[r2SCAN] SrTaRuAs2 (I-4m2): volume-normalized absorption cross section of a small nanosphere in water (400–700 nm) = 13 μm²/μm³, volume-normalized absorption cross section of a small nanosphere in water (700–1350 nm) = 6.8 μm²/μm³